First-principles data

| crystal | system | theory | remark | result |
|---|---|---|---|---|
| reaction Rh(cod)* → Rh(cyclo[CH2CH2CHCHCH2CHCHCH])* + H* on Rh(111) | cod: 1,5-cyclooctadiene | harmonic transition-state theory on RPBE//rev-vdW-DF2 | - | log₁₀ of the forward rate constant kf (s⁻¹) at 200 °C -0.8; log₁₀ of the forward rate constant kf (s⁻¹) at 300 °C 1.5; log₁₀ of the forward rate constant kf (s⁻¹) at 400 °C 3.2; log10 kb (s⁻¹ per site, unit coverages) at 300 °C 2.3 |
| MoCl₅(ads) → MoCl₄(ads) + Cl(ads) on Mo(110) at a CH₃ precoverage of 7.1 nm⁻² | cell cross-section 1.12 nm^2 | harmonic transition-state theory on rev-vdW-DF2 | this method missed its lab check on clean surfaces' barriers; the layer rearranges into a higher form than its reference, and a lower one may exist; may be too fast, as any rise to the separated fragments isn't counted | log₁₀ of the forward rate constant kf (s⁻¹) at 200 °C 8.0; log₁₀ of the forward rate constant kf (s⁻¹) at 300 °C 8.8; log₁₀ of the forward rate constant kf (s⁻¹) at 400 °C 9.4; log₁₀ of the reaction probability per gas-surface collision at 300 °C, without blocking by the layer 0.0 |